We ran optB88-vdW on In at the Sn position (In_Sn) (4-fold site) in Ru3Sn7 in Im-3m (3.57% In substitution) and found that its calculated ε(lowest unoccupied) − ε(highest occupied) is 0.000 eV.
We ran LDA on S substituting for Cl in NbCl2BrI in Immm (1 in 12) and found that its calculated ε(lowest unoccupied) − ε(highest occupied) is 0.287 eV.